Calculated properties

RbCl₂ (I4/mmm), neutral point defect Rbᵢ, 30-atom simulation cell, Rb-rich chemical potentials / HSE06 (remark: doubtful: it includes the strain energy of another functional's geometry) / formation energy: -0.82 eV
TaMoS₃Se (P3m1), neutral point defect Mo_S (site 3 of 6), 36-atom supercell, referenced to the pure elements / r²SCAN+SOC (remark: doubtful: it includes the strain energy of another functional's geometry) / formation energy: 4.02 eV
SnGeSi4 (I-4m2), neutral Ge-on-Si antisite (next to 2 Ge and 2 Si), 30-atom cell, from the pure elements / HSE06 (remark: doubtful: it includes the strain energy of another functional's geometry) / formation energy: -0.03 eV
Mn₂Au₉Ag (P4/mmm), neutral point defect v_Mn, 24-atom supercell, referenced to the pure elements / MACE-MPA-0 (machine-learned potential) (remark: not the ground state) / formation energy: 0.47 eV
LaYFe₂CGe₂ (Cm), neutral point defect Hᵢ, 28-atom supercell, referenced to the pure elements / PBEsol / formation energy: -0.25 eV
La₂S₃ (C2/m), neutral point defect Sᵢ, 30-atom simulation cell, La-rich chemical potentials / HSE06 (remark: doubtful: it includes the strain energy of another functional's geometry) / formation energy: 4.20 eV
CrPd₁₄Ag (P4/mmm), neutral point defect v_Pd (site 4 of 5), 32-atom supercell, referenced to the pure elements / SevenNet-0 (machine-learned potential) / formation energy: 1.11 eV
Sc₂Pd₂Pb (P4/mbm), neutral point defect v_Pb, 30-atom supercell, referenced to the pure elements / r2SCAN / formation energy: 2.15 eV
Pb₇S₅SeTe (Cm), neutral point defect Cuᵢ, 42-atom supercell, referenced to the pure elements / r²SCAN+rVV10 / formation energy: 1.28 eV
Sc₂Ir₅P₂ (P4/mmm), neutral point defect v_Ir (14-fold site), 36-atom supercell, referenced to the pure elements / PBEsol / formation energy: 1.95 eV
Zr₂Sn₂S₇Se (Pm), neutral point defect Zrᵢ, 24-atom supercell, referenced to the pure elements / PET-OMAD-S+D3(BJ) (machine-learned potential) / formation energy: -3.47 eV
AgCu2 (C2/m), neutral Cu vacancy (site 3 of 3), 36-atom cell, Ag-rich / r2SCAN / formation energy: 0.96 eV
Ni₆In₂N (Fm-3m), neutral point defect v_Ni, 36-atom supercell, referenced to the pure elements / PBEsol / formation energy: 0.76 eV
Sr2MgAg3Al4 (P-4m2), neutral Al vacancy (site 3 of 3), 30-atom cell, from the pure elements / PBEsol / formation energy: 0.32 eV
Ag₂CuPO₄ (P1), neutral point defect v_Cu, 32-atom supercell, referenced to the pure elements / PBEsol (remark: doubtful: the cell isn't fully relaxed) / formation energy: 0.61 eV
ScFeSi (P4/nmm), neutral point defect Scᵢ, 24-atom supercell, referenced to the pure elements / r2SCAN / formation energy: 2.68 eV
HfTi₄S₁₀ (P-3m1), neutral point defect v_S (site 3 of 5), 45-atom supercell, referenced to the pure elements / r²SCAN+D3(BJ)+SOC (remark: doubtful: it includes the strain energy of another functional's geometry) / formation energy: 2.44 eV
Zn7SeTe6 (R3m), neutral Te vacancy (site 5 of 6), 42-atom cell, from the pure elements / PBEsol / formation energy: 3.16 eV
AgIn₃Sb₂Te₂ (P-4m2), neutral point defect In_Te, 32-atom supercell, referenced to the pure elements / LDA (remark: doubtful: it includes the strain energy of another functional's geometry) / formation energy: 1.69 eV
La₂Pd₅Ge₂ (P4/mmm), neutral point defect Pd_La (12-fold site), 36-atom supercell, referenced to the pure elements / r2SCAN / formation energy: 2.76 eV
Cd₂SSe (Pm), neutral point defect v_Se (site 2 of 3), 24-atom supercell, referenced to the pure elements / PBEsol / formation energy: 2.65 eV
CaCo₆Sb₄ (P-6m2), neutral point defect v_Co (11-fold site), 33-atom supercell, referenced to the pure elements / r²SCAN+rVV10 (remark: doubtful: it includes the strain energy of another functional's geometry) / formation energy: 0.38 eV
Hf2Pd9Sn (P4/mmm), neutral Hf-on-Pd antisite (site 4 of 4), 24-atom cell, from the pure elements / PET-OMAD-S (machine-learned potential) / formation energy: 0.76 eV
A-type Pm₂O₃, neutral point defect Oᵢ, 30-atom simulation cell, Pm-rich chemical potentials / r2SCAN / formation energy: 7.33 eV
Si11C (P-4m2), neutral C interstitial, 48-atom cell, Si-rich / vdW-DF3-opt2 (remark: doubtful: it includes the strain energy of another functional's geometry) / formation energy: 1.69 eV
CdS (R3m), neutral O interstitial, 40-atom cell, S-rich / r2SCAN / formation energy: 0.23 eV
MnCo₄Ga₃ (Pmmm), neutral point defect Ga_Mn, 32-atom supercell, referenced to the pure elements / optPBE-vdW (remark: doubtful: it includes the strain energy of another functional's geometry) / formation energy: -0.39 eV
Ca₅Al₄ (C2/m), neutral point defect v_Al (next to 2 Al), 36-atom simulation cell, Al-rich chemical potentials / r2SCAN / formation energy: 0.98 eV
Ti₅Ga₃ (C2/c), neutral point defect v_Ti (6-fold site), 32-atom simulation cell, Ga-rich chemical potentials / PBEsol (remark: doubtful: it relaxed to a cell whose proportions differ from the given one's by over 8%) / formation energy: 1.77 eV
Ti2MoAl (P4/mmm), neutral Mo vacancy, 32-atom cell, from the pure elements / HSE06 (remark: doubtful: it includes the strain energy of another functional's geometry) / formation energy: 2.82 eV
SnSi₁₅ (Cm), neutral point defect Sn_Si (site 4 of 15), 48-atom simulation cell, Sn-rich chemical potentials / LDA (remark: doubtful: it includes the strain energy of another functional's geometry) / formation energy: 0.42 eV
CaTl3 (Pm-3m), neutral Tl-on-Ca antisite, 32-atom cell, Ca-rich / SG4 (remark: doubtful: it includes the strain energy of another functional's geometry) / formation energy: 1.66 eV